Compound & Symmetry & System & Functional & Remark & Result \\
\hline
hexagonal zirconium & P63/mmc & chromium interstitial & r2SCAN & - & Cr site moment, m(Cr) 1.34 μ_B; V_rel 13.6 Å³; nearest Cr–Zr separation 2.26 Å \\
hexagonal hafnium diboride & P6/mmm & substitutional nickel impurity at the hafnium site, rich limits set by the pure elements or spontaneous vacancies, ignoring other compounds & r2SCAN & not checked against measurements; may not be converged with the cell's size & solution energy of Ni under Hf-rich conditions, relative to bulk Ni 4.40 eV; solution energy of Ni under B-rich conditions, relative to bulk Ni 1.19 eV \\
Co substituting for Si at the (101) twin boundary in MnP-type NiSi & - & 1.98 solute atoms per nm² & LDA + Landauer transport & the same calculation in r2SCAN missed its lab check on pure metals' clean boundaries; a lower structure may exist; what a magnetic solute adds depends strongly on the functional; may not be converged & Δγ_GB (specific resistance change from the clean GB) 1.14 fΩ m²; area-normalized resistance 2.72 fΩ m²; mean electron reflectance 63.3 %; area-normalised Landauer conductance, G/A 0.2326 ×10¹⁵ S/m² \\
amorphous In-Ga-Zn oxide (In:Ga:Zn = 1:2:1) & - & O atom (bonded to 1 In, 1 Ga and 2 Zn at 1.81 to 2.24 Å), defect-free, quenched sample 5 & HSE06 on r2SCAN geometries & such values missed their lab check; a learned potential made the glass & ¹⁷O quadrupole coupling constant (C_Q) 2.16 MHz \\